Simulation summary

transition-state theory on rev-vdW-DF2//r2SCAN+rVV10 run on amorphous Si₃N₄ (4.3 NH₂/nm², 4.3 NH/nm²) after the reaction Mo(cht)(CO)₃ → Mo(cht)(CO)₂* + CO, reaction Mo(cht)(CO)2* + H2 → Mo(cht)(CO)(H2)* + CO, in-plane cell area 1.16 nm², pressure of the gas 10 Pa (remark: not checked against measurements; its edge-sharing tetrahedra may be unusually reactive; one patch of a glass that a learned potential made; the slab has a lower form; with estimated vibrations) finished: log10 k_fwd (k_fwd in s⁻¹, adsorbed reactant) at 250 °C = -7.8
harmonic transition-state theory on rev-vdW-DF2 run on PO* → O* + P* on the Si-terminated (011) facet of RhSi (MnP structure type, axes b < a < c) (remark: this method missed its lab check on barriers) finished: log10(kf/s⁻¹) at 200 °C = 2.3, log10(kf/s⁻¹) at 300 °C = 4.3, log10(kf/s⁻¹) at 400 °C = 5.6, log10 of the backward rate constant in site⁻¹ s⁻¹ at 300 °C and unit coverages = 10.7